Calculated properties

1. model SiOCH: methylated a-SiO2, 2.8 Si-CH3 nm⁻², 1.4 OH nm⁻², bis(ethylcyclopentadienyl)ruthenium adsorbed on a full inhibitor layer of benzoic acid (bound by PhCOOH + OH* → C7H5O2* + H2O; 0.7 per nm²), 1.45 nm² supercell: optB88-vdW//r2SCAN+rVV10 (remark: not checked against measurements; one patch of a glass that a learned potential made; the slab may have a lower form) molecular adsorption energy, E(surface + molecule) − E(surface) − E(molecule) -1.11 eV
2. clean W(110), (cyclopentadienyl)tris(dimethylamido)hafnium adsorbed on a full inhibitor layer of butanoic acid (bound by nPrCOOH → C4H7O* + O* + ½ H2; 4.0 per nm²), 1.48 nm² supercell: r2SCAN+rVV10 (remark: not checked against measurements) molecular adsorption energy, E(surface + molecule) − E(surface) − E(molecule) -1.04 eV
3. a-Si3N4 slab terminated by NH2 (4.3 nm⁻²) and NH (4.3 nm⁻²), bis(ethylcyclopentadienyl)ruthenium adsorbed on a full inhibitor layer of dichlorodimethylsilane (bound by SiMe2Cl2 + H* → SiC2H6Cl* + HCl; 2.6 per nm²), less one molecule per cell,, 1.16 nm² supercell: HSE06-D3(BJ)//r2SCAN+rVV10 (remark: not checked against measurements; one patch of a glass that a learned potential made; the slab has a lower form) molecular adsorption energy, E(surface + molecule) − E(surface) − E(molecule) -1.01 eV
4. bare Ru(0001), H2 adsorbed on a full inhibitor layer of bis(dimethylamino)dimethylsilane (bound by SiMe2(NMe2)2 → SiC6H17N2* + ½ H2; 1.9 per nm²), 1.57 nm² cell: r2SCAN+rVV10 (remark: this method missed its lab check on layers' densities and losses; the reference surface relaxed to a lower form) molecular adsorption energy, E(surface + molecule) − E(surface) − E(molecule) -0.06 eV
5. clean TiN (100) facet, H2 adsorbed on a full inhibitor layer of bis(dimethylamino)dimethylsilane (bound by SiMe2(NMe2)2 → SiC4H12N* + C2H6N*; 1.1 per nm²), 1.78 nm² supercell: r2SCAN+rVV10 (remark: this method missed its lab check on layers' densities and losses) molecular adsorption energy, E(surface + molecule) − E(surface) − E(molecule) -0.07 eV
6. amorphous HfO2 with 6.7 OH per nm², HfCl4 adsorbed on a full inhibitor layer of 3-hexyne (bound by hexyne + H* → C6H11*; 2.5 per nm²), 1.19 nm² cell: ωB97M-V//r2SCAN+rVV10 (remark: not checked against measurements; one patch of a glass that a learned potential made) molecular adsorption energy, E(surface + molecule) − E(surface) − E(molecule) -1.99 eV
7. bare Cu(111), RuO4 adsorbed on a full inhibitor layer of 1,3-dimethylimidazol-2-ylidene (bound by IMe → C5H7N2* + ½ H2; 3.4 per nm²), less one molecule per cell,, 1.48 nm² cell: rev-vdW-DF2//r2SCAN+rVV10 (remark: not checked against measurements; the inhibitors move aside, over an unknown barrier) molecular adsorption energy, E(surface + molecule) − E(surface) − E(molecule) -2.98 eV
8. amorphous Al2O3 with 7.2 OH per 100 Å² of surface, trimethylgallium adsorbed on a full inhibitor layer of aniline (bound by aniline + OH* → C6H6N* + H2O; 4.5 per nm²), 1.11 nm² supercell: ωB97M-V//r2SCAN+rVV10 (remark: not checked against measurements; one patch of a glass that a learned potential made; the slab has a lower form) molecular adsorption energy, E(surface + molecule) − E(surface) − E(molecule) -0.46 eV